Simulation summary

Q: What does DFT-r2SCAN give for the (100) surface of Gd3Ga5O12 (Ia-3d)?
A: The surface energy is 1.52 J/m2.